crystal  case  theory  remark  result
low-density amorphous InGaZnO4 (4.75 g/cm³)  O atom (bonded to 2 Ga and 1 Zn; 3.07 Å from the defect) at interstitial H (charge +1; as a hydroxyl; nearest metals Ga at 2.4 Å, In at 2.6 Å, Zn at 2.8 Å, Ga at 3.2 Å and Zn at 3.3 Å)  HSE06 on r²SCAN geometries  such values missed their lab check; a learned potential made the glass  electric quadrupole coupling constant C_Q of the O-17 nucleus 3.71 MHz
methylated amorphous SiO2 (a model of SiOCH), with 2.8 Si-CH3 and 1.4 OH per nm²  reaction O-H* + Ru(EtCp)2 → O-Ru(EtCp)* + EtCpH (Ru(EtCp)2 = bis(ethylcyclopentadienyl)ruthenium) at a full inhibitor layer of butanoic acid (bound by nPrCOOH + OH* → C4H7O2* + H2O; 0.7 per nm²), 1.45 nm² cell  r²SCAN+rVV10  one patch of a glass that a learned potential made; the slab may have a lower form  transition-state H–C distance (reacting atoms) 1.35 Å; transition-state Ru–O distance (reacting atoms) 2.15 Å; transition-state O–H distance (reacting atoms) 1.26 Å; reacting ruthenium–carbon distance at the transition state, shortest of 5 2.18 Å; TS Ru–C distance (reacting, longest of 5) 3.00 Å
reaction MoCp2Cl2* + Al(CH3)3* → MoCp2Cl* + Al(CH3)3Cl* on Mo(110)  -  RPBE//rev-vdW-DF2  this method puts whole depositions too far uphill; a pose with a barely broken bond is lower  ΔE_r (each adsorbed species calculated separately) -1.85 eV
Mn atom inserted into amorphous SiO2  charge state +2, averaged over the lowest-energy site in each cell  r2SCAN  a learned potential made the glass  net atomic charge of Mn from Bader analysis 1.57 e; total magnetisation 5 μB